Calculated properties

When hexagonal TaS2 (0001) on a tetragonal Cu2HgGeS4 (001) substrate is calculated with r²SCAN+rVV10, the shortest nearest-neighbour distance across the interface is 2.25 Å and the dipole-induced potential shift at the interface is 1.00 eV.

We ran HSE06 with r²SCAN's spin-orbit shift on the TiNBr/WSSe vdW heterojunction (remark: unreliable, as it has next to no gap) and found that its computed bandgap of WSSe is 1.90 eV and its computed bandgap of TiNBr is 1.60 eV.

When a hexagonal BN (0001)/monoclinic CuNbO3 (111) stack is calculated with r²SCAN+rVV10 with HSE06 band edges, the ΔEv (BN relative to CuNbO3) is 0.0270 eV and the ΔEc (BN relative to CuNbO3) is 3.30 eV.

When the interface of β-Ga2O3 with β-AlIn0.25Ga0.75O3 on β-AlIn0.25Ga0.75O3(010) is calculated with a dielectric-dependent hybrid + spin-orbit coupling (remark: this method failed a lab check: barrier for holes), the ΔEv (β-Ga2O3 relative to β-AlIn0.25Ga0.75O3) is 0.0606 eV.

When tetragonal WSi2 (001) on a monoclinic La2SiO5 (100) substrate, coincidence cell 2 is calculated with r²SCAN+rVV10 (remark: this method failed a lab check: work of separation), the work of separation is 1.41 J m-2.

We ran r²SCAN+rVV10 with HSE06 band edges on an orthorhombic SrCaSi (001)/cubic BAs (110) stack and found that its ΔEv (SrCaSi relative to BAs) is 0.188 eV and its ΔEc (SrCaSi relative to BAs) is -0.725 eV.

When cubic LiGa (110) on a monoclinic Sr2B2O5 (001) substrate is calculated with r²SCAN+rVV10 (remark: this method failed a lab check: work of separation), the work of separation is 0.843 J m-2.

When cubic HoHg (100)/orthorhombic K2PtS2 (001) is calculated with r²SCAN+rVV10 with HSE06 band edges (remark: this method failed a lab check: a barrier's change between two metals on one substrate; 4f levels left out), the Schottky barrier Φn is 0.409 eV and the Schottky barrier Φp is 2.00 eV.